Simulation summary

[r2SCAN+rVV10] 4H-SiC(0001), with one OH on each top Si atom, band of the Si-O stretch of OH bonded to Hf and Si (2 modes per cell) at the reacting site after the step O-H* + Hf(NMe2)4 → O-Hf(NMe2)3* + HNMe2, 1.0 nm² cell (remark: an idealized termination; the product may have lower forms): harmonic vibrational frequency of the band's lowest mode = 765 1/cm, max. harmonic freq. in the band = 790 1/cm
[r2SCAN+rVV10] Ge(100)-(2×1), with one H on each dimer atom, band of the C-C stretch of CH3 bonded to C (mixed with the rock of CH3 bonded to C; N-C stretch of CH2 bonded to C and N; the lower in wavenumber of 2 such; 3 modes per cell) at the reacting site after the step Ge-H* + Hf(NEtMe)4 → Ge-Hf(NEtMe)3* + HNEtMe, 1.3 nm² cell (remark: the product may have lower forms): harmonic vibrational frequency of the band's lowest mode = 897 1/cm, max. harmonic freq. in the band = 907 1/cm
[r2SCAN+rVV10] OH-terminated α-Al2O3(0001) with 5.1 terminal OH nm⁻² and 5.1 bridging OH nm⁻², band of the antisymmetric Al-O stretch of OH bonded to three Al (mixed with the bend of OH bonded to Al; motion of the slab's own bonds; 9 modes per cell), 1.4 nm² cell (remark: such values missed their lab check in r2SCAN+rVV10): harmonic vibrational frequency of the band's lowest mode = 627 1/cm, max. harmonic freq. in the band = 651 1/cm
[r2SCAN+rVV10] SiO2(101) (α-cristobalite, 4.9 single silanols/nm²), band of the bend of OH bonded to Si (mixed with the Si-O stretch of OH bonded to Si; motion of the slab's own bonds; the higher in wavenumber of 2 such; 2 modes per cell) at the reacting site before the step O-SiMe3* + AlMe3 → O-AlMe2* + SiMe4 (earlier: SiMe3(NMe2) binds at O-H and loses NMe2 as HNMe2), 1.6 nm² cell (remark: such values missed their lab check in r2SCAN+rVV10): harmonic vibrational frequency of the band's lowest mode = 964 1/cm, max. harmonic freq. in the band = 984 1/cm